Simulation summary

## Y₂NiF₈(001) slab (C2/m), 8.6 Å slab
r²SCAN+rVV10 results
ionization potential: 5.8 eV